Simulation summary

compound  space group  theory  net magnetic moment [μB per atom]
orthorhombic NaAlSe2  Pna2_1  r²SCAN  0.00
tetragonal La3Th  P4/mmm  r²SCAN  0.00
trigonal BaSr3Pt2  P-3m1  r²SCAN  0.00
foordite tin niobate  -  r2SCAN+rVV10  0.00
orthorhombic Sc2BN  Cmcm  r²SCAN  0.00
antiperovskite Mn3PtN  -  r²SCAN  0.00
monoclinic PbSn3Se2S2  Pm  rev-vdW-DF2  0.00
tetragonal KNa2(BF4)F2  I-4m2  r2SCAN+rVV10  0.00
Nb3O4N2Br  Pmm2  r2SCAN+rVV10  0.00
Mg6AuGa2  P-6  r²SCAN  0.00
hexagonal RbSrAs  P6_3/mmc  r2SCAN+rVV10  0.00
cubic Sr3AsCl3  Pm-3m  HSE06  0.00